{"formula": "Mn2Ga2Sn", "case": "(0001) film, about 15 Å thick (on the ordered crystal's own axes), with Pb for the outermost Ga", "xc": "r²SCAN", "net magnetic moment μ [μB/atom]": 1.18}
{"formula": "Fe2AgS3", "case": "(001) film, with a thickness of about 11 Å", "xc": "LDA", "remark": "doubtful", "net magnetic moment μ [μB/atom]": 0.03}
{"formula": "Fe2C", "case": "(010) film, thickness ≈ 10 Å, Cr substituted for the outermost Fe", "xc": "r²SCAN", "net magnetic moment μ [μB/atom]": 1.39}
{"formula": "RbMnVCl6", "sg": "P312, trigonal", "case": "(11-20) facet, slab thickness = 6.3 Å", "xc": "r²SCAN", "net magnetic moment μ [μB/atom]": 0.78}
{"formula": "Ti4Zr2CoRh5", "sg": "I4/mmm, tetragonal", "xc": "PBEsol", "net magnetic moment μ [μB/atom]": 0.04}
{"formula": "MnSe", "sg": "P63/mmc", "case": "(11-20) surface, 9.4 Å film", "xc": "LDA", "remark": "not the ground state", "net magnetic moment μ [μB/atom]": 1.80}
{"formula": "VPt2SSe5", "sg": "Cm, monoclinic", "case": "sheet, 2 layers thick", "xc": "LDA", "net magnetic moment μ [μB/atom]": 0.11}
{"formula": "Ni2AsPO8", "sg": "Imm2, orthorhombic", "xc": "PBEsol", "net magnetic moment μ [μB/atom]": 0.17}
{"formula": "LaCoNiP2", "sg": "I-4m2, tetragonal", "xc": "r2SCAN+rVV10", "net magnetic moment μ [μB/atom]": 0.34}
{"formula": "CoCu5Al", "sg": "R3m, rhombohedral", "case": "(11-20) facet, slab thickness = 3.8 Å", "xc": "r2SCAN+rVV10", "net magnetic moment μ [μB/atom]": 0.28}
{"formula": "MnFe6Al5", "case": "(010) film, about 12 Å thick ({110} on the underlying cubic axes), with Ga for the outermost Al", "xc": "PBEsol", "net magnetic moment μ [μB/atom]": 0.60}
{"formula": "CsCuF3", "sg": "P4/mbm", "xc": "PBEsol+D3", "net magnetic moment μ [μB/atom]": 0.02}